Computed values

formula	symmetry	system	theory	remark	result
CdSnO2	P4/nmm	at 0.5 GPa	PBE+D3(BJ)	-	hole mass (harmonic mean over directions) 0.765 m_e
YInN2	R-3m	on the lattice of ScInN2	TPSS	doubtful	hole mass (harmonic mean over directions) 0.409 m_e
Ti3Pt3Ge2Si	C222	-	DFT (PBEsol)	-	hole mass (harmonic mean over directions) 0.684 m_e
ordered In0.25Ga0.75Se0.75S0.25	P3m1	pressurized to 1.5 GPa	rev-vdW-DF2	-	hole mass (harmonic mean over directions) 0.153 m_e
ZrO2	P42/nmc	-	DFT-LDA	doubtful	hole mass (harmonic mean over directions) 1.159 m_e
ZnPbTe2	P-4m2	-	DFT (PBE)	doubtful	hole mass (harmonic mean over directions) 0.376 m_e
ordered Ge0.5Si0.5O2	P-6m2	keeping the HfSiO4 lattice	DFT (PBE)	doubtful	hole mass (harmonic mean over directions) 1.930 m_e
AlSc2N3	C2/c	-	DFT (PBEsol)	-	hole mass (harmonic mean over directions) 0.398 m_e
Hf2ZrSiO8	P2	-	DFT (PBE)	-	hole mass (harmonic mean over directions) 2.192 m_e
Ga4YN5	R-3m	-	DFT (PBE)	doubtful	hole mass (harmonic mean over directions) 0.973 m_e
ordered In0.25Al0.75As	P-43m	-	DFT (PBE)	-	hole mass (harmonic mean over directions) 0.191 m_e
ordered InGa0.5Al0.5O3	R3	-0.8% (0001) biaxial strain	DFT (PBE)	doubtful	hole mass (harmonic mean over directions) 2.005 m_e
titanium orthosilicate	P2	-1.5% (001) biaxial strain	r2SCAN meta-GGA	doubtful	hole mass (harmonic mean over directions) 2.377 m_e
SrBa2Si6N2O12	P3	pressurized to 3 GPa	r2SCAN meta-GGA	-	hole mass (harmonic mean over directions) 2.038 m_e
ordered K0.5Cs0.5Cl0.5I0.5	P4/mmm	pressurized to 2 GPa	DFT (PBE)	doubtful	hole mass (harmonic mean over directions) 0.807 m_e
AlBN2	Pmm2	-	r2SCAN+D3(BJ)	doubtful	hole mass (harmonic mean over directions) 1.097 m_e
ordered BaZr0.5Ti0.5O3	P4/mmm	-1.5% (001) biaxial strain	DFT (PBE)	doubtful	hole mass (harmonic mean over directions) 1.244 m_e
cubic barium titanium oxide	-	-	PBE+U	doubtful	hole mass (harmonic mean over directions) 1.171 m_e
ordered MoS0.25Se1.75	Cm	-	PBE+D3(BJ)	-	hole mass (harmonic mean over directions) 0.908 m_e
GeSi2O6	C222	under uniaxial strain of -0.5% in the [100] direction	DFT (PBE)	doubtful	hole mass (harmonic mean over directions) 2.988 m_e
ordered LiTa0.5Nb0.5O3	R-3	-	DFT (PBE)	-	hole mass (harmonic mean over directions) 1.850 m_e
Hf2CaPbO6	I-42m	-	SCAN	-	hole mass (harmonic mean over directions) 1.363 m_e
CdI2	-	sheet, +2% biaxial strain in its plane	PW91	-	hole mass (harmonic mean over directions) 0.687 m_e; energy relative to the unstrained cell 3.828 meV/atom; mean in-plane stress, positive in tension 0.596 N/m
In4BP5	Cm	-	LAK	-	hole mass (harmonic mean over directions) 0.218 m_e
ordered TiPtGe0.5Si0.5	R3m	-1% (11-20) biaxial strain	DFT (PBEsol)	-	hole mass (harmonic mean over directions) 0.742 m_e; energy relative to the unstrained cell 3.221 meV/atom; mean in-plane stress, positive in tension -3.100 GPa
ordered Hf0.5Zr0.5Se2	P-4m2	-	GLLB-SC	-	hole mass (harmonic mean over directions) 0.353 m_e
MgBaSTe	R3m	-	optB86b-vdW	-	hole mass (harmonic mean over directions) 0.476 m_e
Ga5NP3As	Imm2	-	DFT (PBEsol)	-	hole mass (harmonic mean over directions) 0.150 m_e; shear modulus (Hill average) 54.14 GPa; Young's modulus (Hill average) 135.9 GPa; Poisson's ratio (Hill average) 0.255; Vickers hardness (empirical estimate) 8.175 GPa
LaOH	Fddd	at 9 GPa	DFT (PBE)	-	hole mass (harmonic mean over directions) 1.121 m_e
Cd5PbSe5Te	Cm	-	DFT-LDA	-	hole mass (harmonic mean over directions) 1.065 m_e
PbZnSeTe	R3m	-	DFT (PBE)	-	hole mass (harmonic mean over directions) 0.558 m_e
cubic perovskite lead metastannate	Pm-3m	-	DFT (PBEsol)	doubtful	hole mass (harmonic mean over directions) 1.458 m_e